Simulation summary

rev-vdW-DF2 run on CHC(C)O(ads) on Mo(111) finished: net Bader charge on the adsorbate = -2.21 e, work function change on adsorption (one adsorbate per 1.2 nm²) = 0.02 eV, highest harmonic wavenumber of the adsorbate = 2990 cm-1
r2SCAN+rVV10 run on Ti(NEtMe)4 adsorbed on α-cristobalite SiO2(101) with 4.9 single silanols per nm², adsorbed as the whole molecule, 0.61 per square nanometre (remark: at best metastable, as a reacted form is lower in r2SCAN+rVV10) finished: net Bader charge on the adsorbate = 0.16 e, vacuum level shift on adsorption = -1.02 eV
r2SCAN+rVV10 run on CF2 adsorbed on Si0.5Ge0.5(100) with OH on the Si and H on the Ge of each dimer, on alternate sides of the row, adsorbed as the whole molecule, 0.82 per square nanometre (remark: one random arrangement of the alloy; at best metastable, as a reacted form is lower in r2SCAN+rVV10) finished: net Bader charge on the adsorbate = -0.33 e, vacuum level shift on adsorption = 0.58 eV
rev-vdW-DF2 run on CHCHCHCHC(ads) on Ru(10-15) finished: net Bader charge on the adsorbate = -1.15 e, work function change on adsorption (one adsorbate per 1.35 nm²) = -0.38 eV, highest harmonic wavenumber of the adsorbate = 3059 cm-1
r2SCAN+rVV10 run on atomic O adsorbed on fluorinated α-Al2O3(0001), with 15.3 bridging F per nm², coverage of 0.73 × 10¹⁴ cm⁻² (remark: at best metastable, as a reacted form is lower in r2SCAN+rVV10) finished: net Bader charge on the adsorbate = 0.00 e, vacuum level shift on adsorption = 0.01 eV, magnitude of the adsorbate's Hirshfeld spin moment = 1.97 μB
r2SCAN+rVV10 run on InMe3 adsorbed on β-Si3N4(0001) with 6.0 NH2 and 6.0 NH per nm², adsorbed as the whole molecule, 0.67 per square nanometre finished: net Bader charge on the adsorbate = -0.11 e, vacuum level shift on adsorption = 0.84 eV
rev-vdW-DF2 run on Rh(hfac) adsorbed on Rh(111), hfac: hexafluoroacetylacetonate finished: net Bader charge on the adsorbate = -0.70 e, work function change on adsorption (one adsorbate per 1.57 nm²) = 0.18 eV, highest harmonic wavenumber of the adsorbate = 3037 cm-1
rev-vdW-DF2 run on CCHCHCH(C)O adsorbed on Ir(211) finished: net Bader charge on the adsorbate = -1.06 e, work function change on adsorption (one adsorbate per 1.09 nm²) = -0.41 eV, highest harmonic wavenumber of the adsorbate = 2997 cm-1
r2SCAN+rVV10 run on SiMe2(NMe2)2 adsorbed on amorphous InGaZnO4 with 6.9 OH per nm², adsorbed as the whole molecule, 0.86 per square nanometre (remark: one small patch, and a learned potential made the glass; the surface is metastable, as it has a lower form; a bond of the surface opens) finished: net Bader charge on the adsorbate = 0.17 e, vacuum level shift on adsorption = -0.40 eV
rev-vdW-DF2 run on atomic Ti adsorbed on Si-terminated C54-TiSi2(111) finished: net Bader charge on the adsorbate = 0.96 e, work function change on adsorption (one adsorbate per 1.36 nm²) = -0.29 eV, highest harmonic wavenumber of the adsorbate = 215 cm-1
rev-vdW-DF2 run on CH3C(C)CCH2 adsorption on Ru/Si-terminated CsCl-type RuSi(110) finished: net Bader charge on the adsorbate = -1.86 e, work function change on adsorption (one adsorbate per 0.97 nm²) = -0.49 eV, highest harmonic wavenumber of the adsorbate = 3047 cm-1
r2SCAN+rVV10 run on PH3 adsorbed on Ge(100)-(2×1), with one OH and one H on each dimer, and every OH on the same side of the row, coverage 0.78 per nm², intact finished: net Bader charge on the adsorbate = 0.04 e, vacuum level shift on adsorption = -0.18 eV
r2SCAN+rVV10 run on SiH3 on fluorinated monoclinic HfO2(-111) with 18.3 F/nm², adsorbed as the whole molecule, 0.76 per square nanometre (remark: the surface is metastable, as it has a lower form; a bond of the surface opens) finished: net Bader charge on the adsorbate = 0.92 e, vacuum level shift on adsorption = -0.69 eV, magnitude of the adsorbate's Hirshfeld spin moment = 0.00 μB
r2SCAN+rVV10 run on HCl adsorbed on 4H-SiC(0001) with monolayer H termination of the top Si atoms, adsorbed as the whole molecule, 1.02 per square nanometre finished: net Bader charge on the adsorbate = -0.02 e, vacuum level shift on adsorption = 0.39 eV
r2SCAN+rVV10 run on SiCl4 adsorbed on H-terminated Si(111), with one H on each top Si atom, adsorbed as the whole molecule, 0.87 per square nanometre finished: net Bader charge on the adsorbate = -0.01 e, vacuum level shift on adsorption = -0.04 eV
rev-vdW-DF2 run on Ta(CH2)(CH3) on Al-terminated Al3Ta(110) finished: net Bader charge on the adsorbate = -1.18 e, work function change on adsorption (one adsorbate per 1.4 nm²) = -0.23 eV, highest harmonic wavenumber of the adsorbate = 3000 cm-1
r2SCAN+rVV10 run on acetic acid adsorbed on TiN(111), with a full layer of NH in the places of the next N, coverage 1.08 per nm², intact (remark: an idealized termination) finished: net Bader charge on the adsorbate = -0.04 e, work function change on adsorption = 0.03 eV
r2SCAN+rVV10 run on BuOH adsorbed on bare θ-TaN(0001), ending in Ta, adsorbed as the whole molecule, 1.12 per square nanometre (remark: the surface is metastable, as it has a lower form; at best metastable, as a reacted form is lower in r2SCAN+rVV10) finished: net Bader charge on the adsorbate = -0.08 e, work function change on adsorption = -1.38 eV
r2SCAN+rVV10 run on H2O on the fluorinated rutile TiO2(110) surface carrying 5.2 terminal and 5.2 bridging F atoms per nm², adsorbed as the whole molecule, 0.87 per square nanometre (remark: the surface is metastable, as it has a lower form) finished: net Bader charge on the adsorbate = 0.13 e, vacuum level shift on adsorption = -0.42 eV
r2SCAN+rVV10 run on RuCpEt(CO)2 adsorbed on Co(0001), with a full layer of H in fcc hollows, adsorbed as the whole molecule, 1.19 per square nanometre finished: net Bader charge on the adsorbate = -0.02 e, work function change on adsorption = -0.08 eV, magnitude of the adsorbate's Hirshfeld spin moment = 0.00 μB
rev-vdW-DF2 run on CHCHCCCH adsorbed on CoSi(100) exposing both Co and Si atoms finished: net Bader charge on the adsorbate = -2.36 e, work function change on adsorption (one adsorbate per 1.17 nm²) = -0.31 eV, highest harmonic wavenumber of the adsorbate = 3051 cm-1
rev-vdW-DF2 run on SiI on Si-terminated tetragonal MoSi2(112) (remark: the surface itself rearranges; some starts fell apart, so it may be short-lived) finished: net Bader charge on the adsorbate = -0.15 e, work function change on adsorption (one adsorbate per 1.24 nm²) = 0.14 eV, highest harmonic wavenumber of the adsorbate = 390 cm-1
rev-vdW-DF2 run on CH3O adsorbed on CoAl(110) exposing both Al and Co atoms finished: net Bader charge on the adsorbate = -0.74 e, work function change on adsorption (one adsorbate per 0.91 nm²) = -0.59 eV, highest harmonic wavenumber of the adsorbate = 3019 cm-1
rev-vdW-DF2 run on Al(C2H5) adsorbed on an aluminum-terminated γ-TiAl(110) slab finished: net Bader charge on the adsorbate = -0.11 e, work function change on adsorption (one adsorbate per 1.37 nm²) = -0.12 eV, highest harmonic wavenumber of the adsorbate = 2985 cm-1
rev-vdW-DF2 run on Al(N(CH3)2)Cl adsorbed on Al-terminated Al3Ti(110) finished: net Bader charge on the adsorbate = -0.63 e, work function change on adsorption (one adsorbate per 1.4 nm²) = -0.09 eV, highest harmonic wavenumber of the adsorbate = 2981 cm-1
rev-vdW-DF2 run on CH3C(C)CH on Si-terminated TaSi2(10-12) finished: net Bader charge on the adsorbate = -2.15 e, work function change on adsorption (one adsorbate per 1.53 nm²) = -0.33 eV, highest harmonic wavenumber of the adsorbate = 3025 cm-1
rev-vdW-DF2 run on CH2NHC on Si-terminated CoSi2(111) finished: net Bader charge on the adsorbate = -1.21 e, work function change on adsorption (one adsorbate per 1.12 nm²) = -0.85 eV, highest harmonic wavenumber of the adsorbate = 3382 cm-1
rev-vdW-DF2 run on Al(dmap)I adsorbed on Al-terminated θ-CuAl2(001), dmap: 1-dimethylamino-2-propoxide finished: net Bader charge on the adsorbate = -0.66 e, work function change on adsorption (one adsorbate per 1.46 nm²) = -0.92 eV, highest harmonic wavenumber of the adsorbate = 3046 cm-1
r2SCAN+rVV10 run on WCl5 adsorbed on hydroxylated hexagonal La2O3(0001), with 10.0 OH per nm², coverage 0.83 per nm², intact (remark: one of several forms of this termination; the surface is metastable, as it has a lower form; a bond of the surface opens) finished: net Bader charge on the adsorbate = -0.58 e, vacuum level shift on adsorption = 2.24 eV, magnitude of the adsorbate's Hirshfeld spin moment = 1.02 μB